Q: What does PBEsol give for the (010) surface of PtNi5Al6 (Cmmm) (18.5 Å film)?
A: The electron work function is 4.82 eV.

Q: What does PBEsol give for a (110) film of Ru4CuAl5 (about 9 Å thick ({310} on the underlying cubic axes), with Ir for the outermost Ru)?
A: The average nearest-neighbour interatomic distance is 2.492 Å, the thickness between the outermost atoms is 8.100 Å and the dNN between a substituted site and the rest of the film is 2.481 Å.

Task: estimate the optB88-vdW result for hexagonal Hf3IrAl3Si2(10-10) (P-62m, No. 189) (5.7 Å film) (remark: doubtful: it includes the strain energy of another functional's geometry).
Answer: specific surface energy 1.60 J/m²

Task: estimate the r²SCAN+D4 result for tetragonal Cs2CuAuI6(100) (I4/mmm, No. 139) (16.1 Å film).
Answer: ionisation energy 5.93 eV

Task: estimate the r²SCAN result for the neutral cobalt vacancy (site 3 of 4) in rhombohedral ordered CoGe0.5Si0.5 (R3, No. 146) (32-atom cell, from the pure elements) (remark: doubtful: the cells may be in different spin or electronic states, so their differences needn't come from the stated change).
Answer: formation energy 0.88 eV

Task: estimate the optB86b-vdW result for monoclinic MnPdCo3Ni3 (Pm, No. 6).
Answer: calculated band gap 0.00 eV

Task: estimate the PBEsol result for neutral antisite calcium on the barium sublattice in tetragonal BaCaGa (P4/nmm, No. 129) (24-atom cell, from the pure elements).
Answer: formation energy 0.19 eV

Task: estimate the LDA result for an indium atom occupying a tin lattice site (site 2 of 2) in tetragonal ordered Sn0.375Si0.625 (I-42m, No. 121) (1 in 15) (remark: doubtful).
Answer: substitutional energy 0.49 eV

Q: What does PBEsol give for monoclinic Tl2InN3O6 (C2, No. 5) (remark: doubtful: the cell and its end members may not have kept one structure)?
A: The mixing enthalpy with respect to P3121 TlNO2 and P3121 InNO2 is 0.289 meV per atom.

Q: What does PET-OMAD-S (machine-learned potential) give for tetragonal Ta3TiVC5 (I4mm, No. 107)?
A: The enthalpy of formation is -0.72 eV atom⁻¹.

Q: What does HSE06 give for rhombohedral Cd3HgZn3Te7 (R3m, No. 160)?
A: The calculated largest Eg near the Fermi energy is 1.177 eV and the calculated ε(lowest unoccupied) − ε(highest occupied) is 1.177 eV.

Q: What does PBEsol+SOC give for the (0001) surface of EuCd2Sb2 (P-3m1) (14.9 Å film)?
A: The electron work function is 3.77 eV.

Q: What does PBEsol+DMFT give for a silicon atom occupying a bismuth lattice site in monoclinic MnBiSe2I (C2/m, No. 12) (25% Si) (remark: not the ground state)?
A: The largest screened d-shell local moment in the paramagnetic phase is 4.842 μ_B and the largest instantaneous d-shell magnetic moment is 4.858 μ_B.

Task: estimate the SOGGA result for a sheet of Sn2O3 (R-3) (1 layer).
Answer: electron affinity χ 2.54 eV

Q: What does r²SCAN+rVV10 give for Ga4TeSeS2 (Cm)?
A: The photon energy at which the absorption coefficient reaches 10 μm⁻¹ is 2.997 eV, the reflectance at 589 nm is 25.82 %, the refractive index at a wavelength of 589 nm is 3.064, the k at 589 nm is 0.083, the refractive index at a wavelength of 193 nm is 2.005 and the k at 193 nm is 2.400.

Q: What does PET-OMat-S (machine-learned potential) give for Ta2Rh3 (Fdd2)?
A: The lowest optical phonon frequency at Γ (imaginary shown as negative) is 73.75 cm^-1.

Task: estimate the r²SCAN+SOC result for a neutral barium self-interstitial in rhombohedral BaLaTe2 (R3m, No. 160) (28-atom cell).
Answer: density of states within about 0.4 eV of the Fermi energy 0.564 states/eV per atom

Q: What does r²SCAN+SOC give for the (100) surface of LaBi3 (I4/mmm) (7.1 Å film) (remark: doubtful)?
A: The density of states within about 0.2 eV of the Fermi energy is 0.578 states/eV per atom.

Q: What does LDA give for a nanosheet of CaHI?
A: The ionisation energy is 6.61 eV.

Q: What does HSE06 give for hexagonal WNi3(0001) (P63/mmc, No. 194) (8.4 Å film)?
A: The calculated band gap is 0.00 eV.

Q: What does WC give for tetragonal BaSrW2O8 (I-4, No. 82)?
A: The Hill shear modulus is 28.55 GPa, the Hill Young's modulus EH is 75.11 GPa, the maximum zone-centre phonon frequency ω_max of the modelled cell is 920.7 cm^-1, the Poisson's ratio (Hill) is 0.315, the longitudinal wave speed cL in a polycrystal is 4.062 km s⁻¹ and the transverse acoustic velocity vT in polycrystalline form is 2.109 km s⁻¹.

Task: estimate the PET-OMat-S (machine-learned potential) result for a zinc atom occupying an aluminum lattice site in trigonal Hf3RhCu2Al3 (P31m, No. 157) (1 in 9).
Answer: substitutional energy 0.70 eV

Q: What does HSE06 give for tetragonal Sr4ZnCdGe4O2S12 (P-4, No. 81)?
A: The mean atomic volume is 23.8 Å3/atom.

Q: What does PBEsol give for tetragonal FeCo4Al5(110) (P4/mmm, No. 123) (4.0 Å film)?
A: The specific surface energy is 2.43 J/m².

Q: What does HSE06 give for the (111) surface of Ca2RuH6 (Fm-3m) (8.2 Å film)?
A: The calculated band gap is 3.90 eV.

Task: estimate the r²SCAN result for a lead atom occupying an arsenic lattice site in tetragonal Ba2As (I4/mmm, No. 139) (1 in 10).
Answer: density of states within about 0.4 eV of the Fermi energy 0.470 states/eV per atom

Q: What does HSE06 give for monoclinic In2Ga2BAs5(010) (Cm, No. 8) (7.9 Å film)?
A: The ionisation energy is 5.28 eV.

Q: What does N12-SX give for monoclinic Hg2Zn3Se3Te2 (Cm, No. 8)?
A: The calculated smallest direct gap is 0.783 eV.

Task: estimate the HSE03 result for PdNiGe (P4/nmm).
Answer: density of states within about 0.4 eV of the Fermi energy 0.157 states/eV per atom

Task: estimate the r²SCAN result for a germanium atom occupying a tin lattice site in tetragonal HfZrSn (P4/nmm, No. 129) (1 in 8).
Answer: lattice constant a 4.124 Å, lattice parameter c 7.884 Å, average of the 9 shortest interatomic distances from the doping site 2.896 Å and volume change per atom -1.528 %

Q: What does HSE06 give for tetragonal PdAsO4(110) (I41md, No. 109) (9.2 Å film)?
A: The ionisation energy is 8.03 eV.

Q: What does vdW-DF3-opt2 give for orthorhombic BaYAgSe3(110) (Cmcm, No. 63) (12.1 Å film) (remark: doubtful: it includes the strain energy of another functional's geometry)?
A: The specific surface energy is 0.73 J/m².